Simulation summary

Q: What does LAK on r2SCAN geometries give for ZnTe (F-43m) with Na replacing 3.12% of the Zn atoms (5.6×10²⁰ cm⁻³) (periodic array of neutral dopants, at the undoped r2SCAN+rVV10 lattice, no spin-orbit coupling) (remark: the same calculation in HSE06 missed its lab check)?
A: The energy upshift ΔE of the fundamental absorption edge is 0.254 eV, the hole optical mass is 0.574 m_0 and the bare plasma frequency ωp is 1.16 eV.

Q: What does r2SCAN with half a core hole give for an O atom (neighbours Ga at 1.87 Å (which has 4 O), Ga at 2.06 Å (5 O), In at 2.12 Å (6 O)) in amorphous indium gallium oxide with an atomic In:Ga ratio of 1:5 (defect-free, quenched sample 4, 1 eV broadening, energy scale calibrated to ZnO's measured peak) (remark: such values missed their lab check; a learned potential made the glass)?
A: The X-ray absorption onset E_onset at the O K edge (0.25 Mb criterion) is 531.80 eV, the O K-edge XAS centroid (528–548 eV) is 538.79 eV, the 1st peak energy in O K-XANES (of 3 peaks) is 534.1 eV, the O K-edge XAS peak position (peak 2 of 3) is 537.6 eV and the E_peak (O K-edge absorption, peak 3 of 3) is 540.4 eV.

Task: estimate the r2SCAN+rVV10 result for a surface O atom (bonded to H and Si, and to Nb of the adsorbate; 3.3 Å below the adsorbate-free surface's top heavy atom) beside intact adsorbed NbCl5 on silylated SiO2 (α-cristobalite, (101) face) with 2.4 –OSi(CH₃)₃ and 2.4 residual OH per nm² (coverage 0.61 per nm²) (remark: one of several forms of this termination).
Answer: interatomic distance between bonded O and H atoms 0.97 Å, interatomic distance between bonded O and Si atoms 1.68 Å and length of the O-Nb bond to the adsorbed species 2.33 Å

Task: estimate the r2SCAN result for an added fluorine atom in amorphous Cu50Ta50 (in one cell, at the highest saddle of the easiest endless path, with nearby atoms Ta 2.12, Ta 2.17, Cu 2.27, Cu 2.32, Ta 2.34, Ta 2.66, Ta 2.72 Å away, without zero-point energy) (remark: not checked against measurements; for H in metallic glasses such barriers are mostly above the measured ones; a learned potential made the glass).
Answer: per-atom activation energy of the permeation coefficient with F2 gas as the reference state -1.04 eV and activation barrier for diffusion 1.62 eV

Task: estimate the PBEsol at r2SCAN's lattice result for P on Si's site next to a vacancy of Si in 4H-SiC in P63mc (4H polytype, charge -3, Cs symmetry, local vibrational mode: the highest of 3 found about its light atoms, mainly a stretch of C-P) (remark: the defect has a further local mode, which wasn't calculated).
Answer: wave number within the harmonic approximation 1021 1/cm

Q: What does transition-state theory on RPBE//r2SCAN+rVV10 give for the reaction SiH3* → SiH2* + H* (decomposition of an adsorbed fragment; the group's H moves to a surface Si atom that is three or more bonds from its site, and its Si atom bonds to a surface Si atom that is two bonds from its site) at the two atoms of one dimer (Si-SiH3 and Si-H) on otherwise clean Si(001)-2×1 under −3.0% in-plane strain (2.22 nm² cell) (remark: r2SCAN+rVV10 missed its lab check on barriers; a state with two lone dangling bonds may have a lower, spin-polarized form)?
A: The log10 of k in 1/s for the activated step at a temperature of 400 °C is 3.0, the log10 of k in 1/s for the activated step at a temperature of 600 °C is 5.0, the log10 of k in 1/s for the activated step at a temperature of 800 °C is 6.3 and the log10 of k in 1/s for the activated step at a temperature of 1000 °C is 7.1.

Q: What does r2SCAN+rVV10 give for a short-circuited Ru(0001)/wurtzite Al0.67Sc0.33N(0001)/Ru(0001) capacitor (8 cation planes thick, ordered alloy with zigzag chains of the rarer cation, hcp Ru strained to fit the film, abrupt single-domain model, with 2/3 N added for each outermost cation at its top interface, polarized toward the top interface) (remark: not checked against measurements; includes any change in the interface's reconstruction)?
A: The ΔE vs. the stoichiometric interface (ref. N2, 0 K, uncorrected) is -1.18 eV per N added.

Q: What does PBEsol on HSE06 geometries give for tin at the hafnium position in zircon-type hafnium silicate (charge -1, spin 1/2, about D2d symmetry, nucleus: Si with 4 O at 1.61 to 1.63 Å, 3.65 Å from the atom with the most spin, mean of 4 alike) (remark: this charge is never the stable one; the isotropic part lacks core polarization)?
A: The Si-29 contact hyperfine constant is -17.8 MHz and the anisotropic ²⁹Si hyperfine constant b (A∥ = a + 2b) is -1.39 MHz.

Q: What does TASK give for carbon on the oxygen site with added hydrogen near the interface of a-HfO2 on a-InGaZn4O7 (6.2 Å into the amorphous InGaZn4O7 from interface 1) (remark: one site in one model; shallow levels aren't counted; includes a wider rearrangement of the stack)?
A: The thermodynamically stable charge state for all Fermi levels in the gap of amorphous InGaZn4O7 is 7 e.

Task: estimate the harmonic transition-state theory on rev-vdW-DF2 result for the dissociation of adsorbed SiH2I2 into adsorbed SiHI2 and adsorbed H on the Si-terminated (011) surface of PtSi (b < a < c setting) precovered with 15.8 Si per nm² (1.58 nm² cell) (remark: this method missed its lab check on clean surfaces' barriers; the surface itself rearranges; the layer rearranges into a lower form than its reference; an adsorbed state may be short-lived; the search may have missed a lower arrangement of the layer).
Answer: log10(k_rev/s⁻¹) at 300 °C, per site at unit coverages -1.6

Task: estimate the HSE06 ΔSCF on r2SCAN+rVV10 geometries result for a surface Hf atom (bonded to 6 O, and to Cl of the adsorbate; 3.2 Å below the adsorbate-free surface's top heavy atom) beside reacted SiMeCl3 (split into CH3Cl2Si (on O) and Cl (on Hf)) on amorphous HfO2 with 6.7 OH per nm² (coverage 0.84 per nm²) (remark: its lab check passed, but had no case like this; one small patch, and a learned potential made the glass; its calibration, in a metal, may not carry over; other products may be lower; less sure for a transition metal in a compound).
Answer: Hf 4f7/2 BE (vs. E_vac of the adsorbate-free surface, one-point calibration to experiment) 20.80 eV

Task: estimate the DD-PBE0 on HSE06 geometries result for sodium at the magnesium position adjacent to sodium at the magnesium position in rock salt magnesium oxide (charge -1, spin 1/2, about C2v symmetry, nucleus: O with 6 Mg at 2.11 to 2.19 Å, 2.64 Å from the atom with the most spin) (remark: HSE06, which gave the structure, may spread the hole too far).
Answer: ¹⁷O isotropic hyperfine coupling constant -25.4 MHz, ¹⁷O anisotropic HFCC A_aniso (A∥ = A_iso + 2A_aniso) -28.7 MHz, quadrupolar coupling constant χ of oxygen-17 -3.35 MHz and spin density integrated over the atom's Voronoi cell 0.170 electrons

Q: What does r2SCAN give for an In atom (bonded to 5 O; 3.60 Å from the defect) at an O vacancy holding one H (charge +1; as H on metal; the missing O was bonded to 1 Ga and 3 Zn; nearest metals Zn at 2.0 Å, Zn at 2.2 Å, Ga at 2.3 Å, Zn at 2.7 Å and Zn at 3.3 Å) in amorphous In-Ga-Zn oxide (In:Ga:Zn = 2:1:2) (remark: not checked against measurements; a learned potential made the glass; without the cell's charged background, about 0.2 eV higher per unit of positive charge; with the core hole its sign may differ)?
A: The In 1s binding energy shift in the initial-state approximation, relative to the In mean in the pristine film is 0.21 eV and the In 1s binding energy shift without final-state effects, relative to the same atom in the absence of the defect is 0.10 eV.

Q: What does HSE06 give for silver at the aluminum position in α-alumina (charge +1, spin 1/2, about C1 symmetry, nucleus: O with 4 Al at 1.84 to 2.01 Å, 4.22 Å from the atom with the most spin)?
A: The PAW-sphere p spin population of the atom is 0.015 electrons.

Q: What does RPBE on r2SCAN geometries give for Os migration by the vacancy mechanism in Ni2Al3 in P-3m1 (on Al's site, paired with a vacancy of Al) (remark: the same calculation in r2SCAN missed its lab check)?
A: The activation energy for diffusion with a frozen-in vacancy concentration is 1.11 eV.

Q: What does r2SCAN give for Ni_i in amorphous AlN (charge +3, mean over cells' lowest sites) (remark: a learned potential made the glass; charge or spin leaves the guest in some cells)?
A: The q_Bader(Ni) is 0.83 e and the net magnetic moment (spin) is 1 μ_B.

Task: estimate the r2SCAN on r2SCAN+rVV10 geometries result for the adsorbed product of the step SiH(NMe2)3 → SiH(NMe2)2* + NMe2* on adsorbate-free wurtzite-type ZnO(10-10) (coverage 0.75 per nm²) (remark: the product may have lower forms).
Answer: ΔE_vac relative to the adsorbate-free surface -1.12 eV

Task: estimate the HSE06-D3(BJ) on r2SCAN+rVV10 geometries result for monolayer MgBr2 on monolayer HfSe2 in antiparallel AbC BaC stacking (sites lettered from the bottom, anions in capitals, strained to a common lattice) (remark: not checked against measurements).
Answer: potential step ΔV (upper minus lower vacuum) 56.7 mV

Q: What does LAK + Landauer transport give for Mn substituting for Si at the (113) twin boundary in C54 TiSi2 (2.79 solute atoms per nm², with a the shortest axis and c the longest) (remark: the same calculation in r2SCAN missed its lab check on pure metals' clean boundaries; the solute changed the boundary's structure; may not be converged)?
A: The segregation-induced change in GB specific resistance is 0.3 fΩ m², the area-specific resistance is 1.96 fΩ m², the mean reflection coefficient for electrons is 54.2 % and the area-normalised Landauer conductance, G/A is 0.2765 ×10¹⁵ S/m².

Task: estimate the optB88-vdW//rev-vdW-DF2 result for the reaction Co(iPr-amd)2(g) + 2 Al(CH3)3(g) → Co(s) + 2 Al(iPr-amd)(CH3)2(g) + 1/2 CH3CH2CH3(g) + 1/2 CH4(g) (iPr-amd: N,N'-diisopropylacetamidinate) (remark: this method missed its lab check, putting depositions too far uphill).
Answer: reaction energy from total electronic energies -5.15 eV, reaction free energy ΔG(T = 200 °C, pi = 1 bar for each gas) -4.78 eV, reaction free energy ΔG(T = 300 °C, pi = 1 bar for each gas) -4.72 eV and reaction free energy ΔG(T = 400 °C, pi = 1 bar for each gas) -4.66 eV

Task: estimate the PBEsol ΔSCF on HSE06 geometries result for an N atom (bonded to 2 Si at 1.73 to 1.76 Å and 1 P at 1.76 Å; bonded to the added P; 1.9 Å into the amorphous Si3N4 from the interface) at a Si dangling bond (backed by three N) with P in place of the Si (charge 0; 2.1 Å into the amorphous Si3N4 from the interface) in a stack of SiO2 on Si3N4 (remark: atoms' shifts narrowly missed their lab check; one small model of the interface).
Answer: N 1s core-level shift with respect to the mean binding energy in the interior of a-Si3N4 without the defect 0.42 eV, initial-state part of ΔEB(N 1s) w.r.t. the mean EB of interior sites in amorphous Si3N4 with the defect absent 0.41 eV and core-hole relaxation contribution to the N 1s chemical shift vs. the defect-free a-Si3N4 interior average 0.01 eV

Task: estimate the r2SCAN result for interstitial hydrogen adjacent to yttrium at the germanium position in α-quartz germanium dioxide (charge 0, atom: O with 1 H at 0.99 Å, 1 Ge at 1.80 Å and 1 Y at 2.30 Å, 1.0 Å from the defect).
Answer: QTAIM atomic charge of O in the ground state -1.31 e and shift in the QTAIM atomic charge of O from its value in the defect-free crystal -0.05 e

Task: estimate the PBEsol result for an ordered alloy formed by replacing 1 out of every 16 W atoms with Rh in tungsten in Im-3m (neutral W15Rh cell of symmetry Pm-3m, in tension along [100], other stresses relaxed) (remark: not checked against measurements; earlier instabilities weren't tested).
Answer: ideal strength in tension (first peak of the true stress vs. strain curve) 23.3 GPa, critical engineering strain εc at peak tensile stress 12.5 % and Δσ_ideal/σ_ideal(pure host) -22.0 %

Task: estimate the r2SCAN+rVV10 result for the band of the symmetric Ir-Si stretch of Si bonded to two C and two Ir (mixed with the skeletal bend at Si bonded to two C and two Ir; one mode per cell) at the reacting site after the step SiMe3* → SiMe2* + Me* (earlier: SiMe3(NMe2) dissociates at its bond to NMe2) on bare Ir(111) (1.0 nm² cell) (remark: such values missed their lab check in r2SCAN+rVV10; the product may have lower forms).
Answer: wave number (harmonic) 343 1/cm and harmonic freq. (deuterated, H → D) 319 1/cm